Computed values

With r2SCAN+rVV10, we obtain for KIn2AcBr6 (R3) a distance to the next valence band of 0.19 eV.
Calculations on PrYbS3 (Cmcm) with r2SCAN meta-GGA (remark: 4f levels left out) yield a computed band gap of 0.00 eV.